DFT results

When an In atom (bonded to 6 O; 3.42 Å from the defect) at interstitial H (charge -1; as H on metal; nearest metals Zn at 1.8 Å, In at 2.0 Å, Zn at 2.1 Å, Ga at 3.1 Å and Ga at 3.4 Å) in melt-quenched amorphous InGaZnO$_4$ (quench rate 3 K/ps) is calculated with r2SCAN (remark: not checked against measurements; a learned potential made the glass; usually not the lowest form at this charge; includes a lasting rearrangement of the glass; without the cell's charged background, about 0.2 eV higher per unit of positive charge; with the core hole its sign may differ), the In 1s binding energy shift in the initial-state approximation, relative to the In mean in the pristine film is -0.23 eV and the initial-state In 1s core-level shift (CLS) from the same atom's binding energy in the pristine structure is -0.07 eV.